DFT results

Formula; System; Method; Remark; Decadic logarithm of the unimolecular rate constant (s⁻¹) for reaction of the adsorbed complex at 800 °C; Decadic logarithm of the unimolecular rate constant (s⁻¹) for reaction of the adsorbed complex at 1000 °C
otherwise chlorine-covered, 2×1-reconstructed (001) surface of silicon; reaction SiHCl3(g) → SiCl3* + H* (dissociative adsorption) at the two atoms of one dimer (bare Si and bare Si), 2.36 nm² supercell; transition-state theory on rev-vdW-DF2//r2SCAN+rVV10; r2SCAN+rVV10 missed its lab check on barriers; 8.8; 9.3